Computed values

tetragonal Ta2NbW5 (space group #115) / PBEsol+SOC / computed energy band gap: 0.0 eV
trigonal Mo4SSe7 (space group #156) / HISS+SOC / computed energy band gap: 0.0 eV
hexagonal PbGe5 (space group #186) / hybrid DFT (HSE06) / computed energy band gap: 0.0 eV
CsCaCO3F (space group P-6m2) / hybrid DFT (HSE06) / computed energy band gap: 6.2 eV